{"compound": "ZnCuBa2O4", "space_group": "P4/mmm", "method": "r2SCAN shifted to the HSE06 gap", "refractive index at long wavelengths": 2.14, "electronic permittivity": 4.57, "refractive index at 589 nm": 2.43, "birefringence at long wavelengths": 0.167, "birefringence at 589 nm": 0.484, "onset of direct absorption at 1 per μm [eV]": 2.62}
{"compound": "Sr2Ag4InSn3", "space_group": "P-4m2", "method": "r²SCAN", "states at the Fermi level [per eV per atom]": 0.42}